[r2SCAN, of the electrons alone, at long wavelengths] WAs2Te2 (P3m1): double refraction = 1.205, refractive index = 3.590
[r2SCAN, of the electrons alone, at long wavelengths] Cs₂TeS₂ (Cmc2₁, No. 36): double refraction = 0.430, refractive index = 2.174
[r2SCAN, of the electrons alone, at long wavelengths] Ba₃La₈CdSe₁₆ (P4̄, No. 81): double refraction = 0.058, refractive index = 2.789
[r2SCAN, of the electrons alone, at long wavelengths] Hg(OH)F (mercury(II) hydroxide fluoride) (Pmn2₁, No. 31): double refraction = 0.137, refractive index = 2.031